DFT results

| formula | case | method | remark | result |
|---|---|---|---|---|
| extra Bi atom in FSG dielectric (SiOF) (7% F) | charge 0, mean over cells | DFT (r2SCAN) | the glass is a bond-switching model | Q_Bader(Bi) at the initial minimum of the migration path 0.14 e; total magnetic moment in the initial state of migration 3 μ_B; distance between Bi and the closest neighboring atom in the initial configuration for migration 3.21 Å; lattice strain energy of the amorphous network before the migration jump 0.06 eV |
| single Bi atom on freestanding 1H-WS2 monolayer with one S vacancy in the top S layer | where it lands from below | r²SCAN+rVV10 | - | Q_B(Bi) 0.10 e; Hirshfeld spin moment of Bi 2.68 μ_B; total spin moment M_tot 3 μ_B; shortest Bi–S interatomic distance 3.61 Å |
| one Bi atom on free-standing monolayer h-BN with a divacancy | where it lands | r²SCAN+rVV10 | - | Q_B(Bi) 0.98 e; Hirshfeld spin moment of Bi 0.23 μ_B; total spin moment M_tot 1 μ_B; shortest Bi–N interatomic distance 2.21 Å; shortest Bi–B interatomic distance 2.46 Å |
| single Bi atom on unsupported 1H-phase MoS2 monolayer with one substitutional O at an upper-face S site | where it lands from below | r²SCAN+rVV10 | - | Q_B(Bi) 0.15 e; Hirshfeld spin moment of Bi 2.58 μ_B; total spin moment M_tot 3 μ_B; shortest Bi–S interatomic distance 3.46 Å |